First-principles data

At the PBEsol on HSE06 geometries level, a Si dangling bond (backed by three Si) with added F (charge 0; 0.6 Å into the Si from the interface; nearest its centre are F at 0.8 Å, Si at 0.8 Å and Si at 2.7 Å) in a stack of nitrided SiO₂ on (001) silicon (remark: atoms' shifts narrowly missed their lab check; one small model of the interface) shows a defect-induced Si 2p core-level binding-energy shift without final-state effects, for an individual atom 0.8 Å from the defect centre of 0.78 eV, a defect-induced Si 2p core-level binding-energy shift without final-state effects, for an individual atom 2.7 Å from the defect centre of -0.04 eV, an initial-state contribution to the defect-induced Si 2p binding-energy shift ΔEB, averaged over 2 atoms at a distance of 2.8 Å from the defect center of -0.03 eV, a defect-induced O 1s core-level binding-energy shift without final-state effects, for an individual atom 3.3 Å from the defect centre of -0.04 eV, a defect-induced O 1s core-level binding-energy shift without final-state effects, for an individual atom 3.4 Å from the defect centre of -0.13 eV and a defect-induced N 1s core-level binding-energy shift without final-state effects, for an individual atom 3.5 Å from the defect centre of 0.01 eV. At the PBEsol on HSE06 geometries level, a C vacancy with 3 N in place of 3 Si beside it (charge +3; 3.7 Å into the 4H-SiC from the interface at the Si face (0001) of 4H-SiC; nearest its centre are C at 1.8 Å, N at 2.3 Å and Si at 2.4 Å) in a stack of SiO₂/4H-SiC (polar faces) (remark: atoms' shifts narrowly missed their lab check; one small model of the interface; includes a wider rearrangement of the stack; atoms move off their sites) shows a defect-induced Si 2p core-level binding-energy shift without final-state effects, for an individual atom 3.3 Å from the defect centre of 1.29 eV, a defect-induced C 1s core-level binding-energy shift without final-state effects, for an individual atom 3.3 Å from the defect centre of 2.29 eV, a defect-induced Si 2p core-level binding-energy shift without final-state effects, for an individual atom 3.4 Å from the defect centre of 1.10 eV, a defect-induced Si 2p core-level binding-energy shift without final-state effects, for an individual atom 3.5 Å from the defect centre of 1.53 eV, a defect-induced Si 2p core-level binding-energy shift without final-state effects, for an individual atom 3.8 Å from the defect centre of 1.14 eV and a defect-induced Si 2p core-level binding-energy shift without final-state effects, for an individual atom 4.3 Å from the defect centre of 1.16 eV. According to PBEsol on HSE06 geometries, a Si dangling bond (backed by three Si) (charge -1; 0.2 Å into the Si from the interface; nearest its centre are Si at 0.0 Å, Si at 2.4 Å and Si at 2.4 Å) in a stack of HfSiO₄-on-silicon system with (001) substrate orientation (remark: atoms' shifts narrowly missed their lab check; one small model of the interface) has a defect-induced Si 2p core-level binding-energy shift without final-state effects, for an individual atom 4.0 Å from the defect centre of -0.31 eV, an initial-state contribution to the defect-induced Si 2p binding-energy shift ΔEB, averaged over 2 atoms at a distance of 4.1 Å from the defect center of -0.30 eV, a defect-induced O 1s core-level binding-energy shift without final-state effects, for an individual atom 4.1 Å from the defect centre of -0.29 eV, a defect-induced Si 2p core-level binding-energy shift without final-state effects, for an individual atom 4.2 Å from the defect centre of -0.29 eV and an initial-state contribution to the defect-induced O 1s binding-energy shift ΔEB, averaged over 2 atoms at a distance of 4.2 Å from the defect center of -0.14 eV.